r2SCAN run on monoclinic HfO2, hafnium-site magnesium (MgHf), net spin 0 μB at charge 0 and 1 μB at charge -1 (remark: one charge is never the lowest (negative U); from an extrapolated curve; such values missed their lab check) finished: energy released on relaxing charge state 0 from the equilibrium geometry of charge state -1 to its own = 1.61 eV
DD-r2SCAN run on beta-Si3N4 [No. 176], silicon-site lead (PbSi), net spin 1 μB at charge -1 and 0 μB at charge -2 (remark: one charge is never the lowest (negative U); it has rearranged away from the named sites; such values missed their lab check) finished: energy released on relaxing charge state -1 from the equilibrium geometry of charge state -2 to its own = 1.21 eV, energy released on relaxing charge state -2 from the equilibrium geometry of charge state -1 to its own = 2.89 eV